* TaNb2Au2 [I4/mmm]: r2SCAN reflectance (450 nm) 55 %, reflectance (550 nm) 56 %, reflectance (633 nm) 54 %, reflectance (650 nm) 53 %
* Pd8SiTe2 [C2/m]: r2SCAN reflectance (450 nm) 46 %, reflectance (550 nm) 53 %, reflectance (633 nm) 56 %, reflectance (650 nm) 57 %
* Sr2CaMg3 [P4/mmm]: r2SCAN reflectance (450 nm) 57 %, reflectance (550 nm) 62 %, reflectance (633 nm) 55 %, reflectance (650 nm) 54 %
* Cu2Au5Zn2 [C2/m]: r2SCAN reflectance (450 nm) 60 %, reflectance (550 nm) 75 %, reflectance (633 nm) 83 %, reflectance (650 nm) 83 %
* Fe2WAl [P4/mmm]: r2SCAN reflectance (450 nm) 48 %, reflectance (550 nm) 51 %, reflectance (633 nm) 49 %, reflectance (650 nm) 49 %
* La2NiIr3Ga4 [P-4m2]: r2SCAN reflectance (450 nm) 54 %, reflectance (550 nm) 54 %, reflectance (633 nm) 51 %, reflectance (650 nm) 52 %
* Hf2Pd3Pt [P4mm]: r2SCAN reflectance (450 nm) 37 %, reflectance (550 nm) 37 %, reflectance (633 nm) 40 %, reflectance (650 nm) 40 %
* Co3Ir [Cmmm]: r2SCAN reflectance (450 nm) 58 %, reflectance (550 nm) 63 %, reflectance (633 nm) 64 %, reflectance (650 nm) 64 %
* Zn5Ge [Cmmm]: r2SCAN reflectance (450 nm) 86 %, reflectance (550 nm) 84 %, reflectance (633 nm) 84 %, reflectance (650 nm) 84 %
* La2Mg4NiPt [Amm2]: r2SCAN reflectance (450 nm) 58 %, reflectance (550 nm) 62 %, reflectance (633 nm) 61 %, reflectance (650 nm) 60 %
* FeCr2IrO8 [Cmmm]: r2SCAN+U reflectance (450 nm) 20 %, reflectance (550 nm) 19 %, reflectance (633 nm) 24 %, reflectance (650 nm) 24 %
* Ta4MoCr [P4/mmm]: r2SCAN reflectance (450 nm) 56 %, reflectance (550 nm) 53 %, reflectance (633 nm) 55 %, reflectance (650 nm) 55 %
* Ti3NbN [Pm-3m]: r2SCAN reflectance (450 nm) 56 %, reflectance (550 nm) 55 %, reflectance (633 nm) 54 %, reflectance (650 nm) 55 %
* BaMgAlSi2 [I-4m2]: r2SCAN reflectance (450 nm) 53 %, reflectance (550 nm) 47 %, reflectance (633 nm) 47 %, reflectance (650 nm) 47 %
* Ca2Rh3GaSi4 [P-4m2]: r2SCAN reflectance (450 nm) 41 %, reflectance (550 nm) 49 %, reflectance (633 nm) 65 %, reflectance (650 nm) 66 %
* CaCu3Co4O12 [Im-3]: r2SCAN+U reflectance (450 nm) 33 %, reflectance (550 nm) 37 %, reflectance (633 nm) 32 %, reflectance (650 nm) 32 %
* La2AuZn16 [R3m]: r2SCAN reflectance (450 nm) 67 %, reflectance (550 nm) 66 %, reflectance (633 nm) 64 %, reflectance (650 nm) 64 %
* NbNi3 [Pmmn]: r2SCAN reflectance (450 nm) 60 %, reflectance (550 nm) 60 %, reflectance (633 nm) 58 %, reflectance (650 nm) 58 %
* UCoGa [P-62m]: r2SCAN reflectance (450 nm) 55 %, reflectance (550 nm) 57 %, reflectance (633 nm) 59 %, reflectance (650 nm) 59 %
* CaYPt2Ga4 [Amm2]: r2SCAN reflectance (450 nm) 50 %, reflectance (550 nm) 55 %, reflectance (633 nm) 53 %, reflectance (650 nm) 52 %
* Sc2Hf3ZrN6 [C2/m]: r2SCAN reflectance (450 nm) 33 %, reflectance (550 nm) 89 %, reflectance (633 nm) 92 %, reflectance (650 nm) 93 %
* MgZr2Nb [C2/m]: r2SCAN reflectance (450 nm) 57 %, reflectance (550 nm) 63 %, reflectance (633 nm) 64 %, reflectance (650 nm) 63 %
* Eu3Ni4Ga4 [I-43m]: r2SCAN reflectance (450 nm) 44 %, reflectance (550 nm) 51 %, reflectance (633 nm) 47 %, reflectance (650 nm) 46 %
* BaTa3Se6 [P63/mcm]: r2SCAN+rVV10 reflectance (450 nm) 33 %, reflectance (550 nm) 36 %, reflectance (633 nm) 30 %, reflectance (650 nm) 31 %
* Mg5Pd6Zn [Immm]: r2SCAN reflectance (450 nm) 52 %, reflectance (550 nm) 60 %, reflectance (633 nm) 68 %, reflectance (650 nm) 70 %
* V4SiC3 [P63/mmc]: r2SCAN reflectance (450 nm) 48 %, reflectance (550 nm) 49 %, reflectance (633 nm) 49 %, reflectance (650 nm) 50 %
* CaPt2In [P63/mmc]: r2SCAN reflectance (450 nm) 52 %, reflectance (550 nm) 49 %, reflectance (633 nm) 54 %, reflectance (650 nm) 55 %
* RhSnBi [F-43m]: r2SCAN reflectance (450 nm) 42 %, reflectance (550 nm) 56 %, reflectance (633 nm) 60 %, reflectance (650 nm) 60 %
* WNi4Pd3 [I4/mmm]: r2SCAN reflectance (450 nm) 67 %, reflectance (550 nm) 67 %, reflectance (633 nm) 65 %, reflectance (650 nm) 66 %
* ZrCuGaGe [P4/nmm]: r2SCAN reflectance (450 nm) 48 %, reflectance (550 nm) 44 %, reflectance (633 nm) 47 %, reflectance (650 nm) 48 %
* LiLaBi [P63/mmc]: r2SCAN+rVV10 reflectance (450 nm) 39 %, reflectance (550 nm) 44 %, reflectance (633 nm) 35 %, reflectance (650 nm) 33 %
* DyNiB4 [I4/mmm]: r2SCAN reflectance (450 nm) 43 %, reflectance (550 nm) 48 %, reflectance (633 nm) 50 %, reflectance (650 nm) 51 %